Calculated properties

formula; symmetry; system; theory; remark; surface formation energy [J m-2]
SnAuSc; P63mc; (10-10) face, 11.8 Å thick layer; CHGNet 0.3.0 (machine-learned potential); -; 0.49
Cd3Mg2STe4; R3m; (11-20) face, 6.7 Å thick layer; PBEsol; -; 0.32
AlNi5; P-62m; (10-10) face, 7.4 Å thick layer; HSE06; doubtful: it includes the strain energy of another functional's geometry; 1.74
Mg4LaIr2; P42/mnm; (100) surface, 8.4 Å film; r2SCAN+rVV10; doubtful: it includes the strain energy of another functional's geometry; 1.49
Mg4Ga2N; I41/amd; (110) surface, 7.5 Å film; mBEEF; doubtful: it includes the strain energy of another functional's geometry; 1.25
AuSb; R-3m; (11-20) face, 6.1 Å thick layer; r2SCAN; -; 0.70
MoW2Nb; F-43m; (1 1 0) face, 4.5 Å thick layer; HSE12; doubtful: it includes the strain energy of another functional's geometry; 3.33
Li4OBr2; I4/mmm; (1 0 0) face, 7.8 Å thick layer; rMS-RPBEl; doubtful: it includes the strain energy of another functional's geometry; 0.23
Ca4IrCu; C2/c; (001) surface, 5.3 Å film; HSE06; doubtful: it includes the strain energy of another functional's geometry; 0.43
ZnCaBa; I4mm; (1 0 0) face, 13.5 Å thick layer; PET-OMAD-S (machine-learned potential); -; 0.51
Y4CoPd; C2/c; (001) surface, 7.6 Å film; r2SCAN; -; 1.01
Ag5Se2S; Imm2; (1 0 0) face, 10.9 Å thick layer; LDA; doubtful: it includes the strain energy of another functional's geometry; 0.38
AlCu4; P21/m; (1 0 0) face, 8.4 Å thick layer; HSE06; doubtful: it includes the strain energy of another functional's geometry; 1.56
PdCoSi; P4/nmm; (1 0 0) face, 7.0 Å thick layer; PBEsol; -; 2.25
Zn4HgS3Te2; Cm; (0 1 0) face, 4.1 Å thick layer; HSE06; -; 0.18
AlRh2Ti; I4/mmm; (1 0 0) face, 6.2 Å thick layer; r2SCAN+rVV10; -; 2.63
orthorhombic W3In2O12; -; (1 0 0) face, 13.5 Å thick layer; AM05; -; 0.34
SnCd2Cs2Te4; C2/m; (0 1 0) face, 9.3 Å thick layer; PBEsol; -; 0.29
Al3CuIr2Hf3; P-62m; (10-10) face, 18.6 Å thick layer; HSE06; doubtful: it includes the strain energy of another functional's geometry; 2.38
Sr2NiCu; P63/mmc; (10-10) surface, 7.2 Å film; PET-OMat-S (machine-learned potential); -; 0.64
Bi3In2Ca2; C2/m; (0 0 1) face, 10.5 Å thick layer; r2SCAN+D3(BJ)+SOC; doubtful: it includes the strain energy of another functional's geometry; 0.50
Ag2ClBr; Fmm2; (0 1 0) face, 11.8 Å thick layer; PBEsol; -; 0.08
Bi5Se8; F-43m; (001) surface, 17.9 Å film; LDA; -; 0.22
HfMg2O4; C2/m; (1 0 0) face, 21.1 Å thick layer; HISS+SOC; doubtful: it includes the strain energy of another functional's geometry; 0.79